DFT results

According to r²SCAN+rVV10, a freestanding (211)-oriented antipolar Pbca ZrO₂ thin film with a thickness of 5 cation layers (ε_∥ = +1.5% (biaxial), both faces clean, (hkl) in the 10.1 × 5.3 × 5.1 Å setting) (remark: not checked against measurements) has a surface energy per unit area (mean of both faces, relative to the equally strained crystal) of 1.54 J/m2, an energy relative to the unstrained bulk monoclinic (P21/c) phase of 490.4 meV per cation, an energy of the corresponding bulk at the same strain with respect to unstrained monoclinic (P21/c) bulk of 39.2 meV per cation and an abs(E_vac(top face) − E_vac(bottom face)) of 0.00 eV.

According to HSE06 on r²SCAN+rVV10 geometries, a substrate-free HfO₂ film 6 cation layers thick, cut parallel to the (110) plane of the tetragonal P42/nmc crystal (3.6 × 3.6 × 5.2 Å cell setting, +1.5% equibiaxial strain, adsorbate-free, no symmetry breaking allowed) (remark: not checked against measurements; keeps its phase only while its symmetry is held) has a surface energy per unit area (mean of both faces, relative to the equally strained crystal) of 1.97 J/m2, an energy relative to the unstrained bulk monoclinic (P21/c) phase of 720.7 meV per cation and an abs(E_vac(top face) − E_vac(bottom face)) of 0.00 eV.